DFT results

When a surface Si atom (bonded to 3 Co and 2 Si, and to Cl of the adsorbate; level with the adsorbate-free surface's top heavy atom) beside reacted SOCl2 (split into OS (on Co and Si) and 2 × Cl (on Co and Si)) on adsorbate-free CoSi2(111) cut to expose an intact Si-Co-Si sandwich layer (coverage 0.91 per nm²) is calculated with r²SCAN ΔSCF on r²SCAN+rVV10 geometries (remark: its lab check passed, but had no case like this; other products may be lower), the Fermi-referenced Si 2p3/2 XPS binding energy calibrated to a single measured peak is 99.45 eV, the silicon 2p3/2 core-electron binding energy shift (ΔCEBE) from the same level in the substrate is 0.06 eV, the Si 2p3/2 initial-state shift vs. the substrate line is 0.18 eV and the final-state (screening) contribution to the Si 2p3/2 binding energy shift from the substrate line is -0.12 eV.
When a surface Si atom (bonded to 3 N, and to Cl of the adsorbate; 0.4 Å above the adsorbate-free surface's top heavy atom) beside reacted AlMe2Cl (split into CH3Al (on N), CH3 (on Si) and Cl (on Si)) on pristine β-Si3N4(10-10) (coverage 0.76 per nm²) is calculated with r²SCAN ΔSCF on r²SCAN+rVV10 geometries (remark: its lab check passed, but had no case like this; other products may be lower), the Si 2p3/2 binding energy (referenced to the vacuum level of the adsorbate-free surface, calibrated to one measured line) is 108.35 eV, the silicon 2p3/2 core-electron binding energy shift (ΔCEBE) from the same level in the substrate is 0.96 eV, the Si 2p3/2 initial-state shift vs. the substrate line is 0.86 eV and the final-state (screening) contribution to the Si 2p3/2 binding energy shift from the substrate line is 0.10 eV.